Simulation summary

1. Pnma Sr2Ge(100) on P63mc ZnO(10-10): r2SCAN+rVV10 work of separation W_sep 1.62 J/m², minimum atom–atom distance between film and substrate 2.38 Å, interface dipole -1.96 eV
2. Mo2C (101) deposited on AlSb (110): r2SCAN+rVV10 minimum atom–atom distance between film and substrate 1.98 Å, interface dipole -0.494 eV
3. Pn-3m Cu2O(110) on Fd-3m Si(110), fit 2: r2SCAN+rVV10 with HSE06 band edges Ev(Cu2O) - Ev(Si) -0.654 eV, Ec(Cu2O) - Ec(Si) 0.182 eV
4. Pm-3m BaSnO3(100) on Fm-3m SrO(100): r2SCAN+rVV10 with HSE06 band edges Ev(BaSnO3) - Ev(SrO) 0.671 eV, Ec(BaSnO3) - Ec(SrO) -1.52 eV
5. orthorhombic Nb3N2 (Immm): r2SCAN+rVV10 rigidity modulus 120 GPa, Young's modulus 316 GPa
6. SiGe (110) with a Ca5Si3 overlayer: r2SCAN meta-GGA areal energy density of the interface 0.166 J/m²
7. Hf4Ta2GaC5 (P63/mmc): r2SCAN meta-GGA mass per unit volume 12.74 g/cm^3, decomposition energy (negative if stable) 11 meV/atom, cohesive energy Ec 7.78 eV per atom, total DOS at the Fermi energy 0.24 per eV per atom
8. CaS (100) deposited on Ge (100), coincidence cell 2: r2SCAN+rVV10 work of separation W_sep 0.596 J/m², minimum atom–atom distance between film and substrate 2.46 Å, interface dipole -1.33 eV
9. tetragonal YSi2 (001) deposited on NaCl (100): r2SCAN+rVV10 (remark: this method failed a lab check: work of separation) work of separation W_sep 0.285 J/m²
10. W2C (101)/HfPdSn (110) Schottky contact: r2SCAN+rVV10 with HSE06 band edges (remark: this method failed a lab check: a barrier's change between two metals on one substrate) n-type barrier height 0.261 eV, p-type barrier height 0.320 eV
11. Fm-3m Au(111) on R-3c Cr2O3(0001): r2SCAN+rVV10 with HSE06 band edges (remark: this method failed a lab check: a barrier's change between two metals on one substrate) n-type barrier height 2.41 eV, p-type barrier height 2.13 eV
12. TiNBr/GaSe heterobilayer: r2SCAN+rVV10 with HSE06 band edges (remark: this method failed a lab check: barrier for holes) Ev(GaSe) - Ev(TiNBr) 0.597 eV